Computed values

Formula & Symmetry & System & Theory & Remark & γ$_{surf}$ [J m⁻²] \\
\hline
In3PAs2 & C2221 & (110) surface, 11.4 Å film & TPSS & doubtful: it includes the strain energy of another functional's geometry & 0.66 \\
Cs2HfCl6 & Fm-3m & (111) surface, 6.0 Å film & GGA-PBEsol & - & 0.06 \\